Q: What does r²SCAN+rVV10 give for a Hf atom (bonded to 4 Br, and to 3 N of the surface) of intact adsorbed HfBr4 on fully NH-covered TiN(111), with NH on the N sites that continue the bulk lattice (θ = 1.08 nm⁻²) (remark: an idealized termination)?
A: The shortest Hf–Br bond length is 2.64 Å, the d_max(Hf–Br) is 2.72 Å, the minimum adsorbate–substrate bond length d(Hf–N) is 2.26 Å, the Hf-N bond length to surface (max) is 2.41 Å and the height above the topmost non-hydrogen atom of the adsorbate-free surface is 1.8 Å.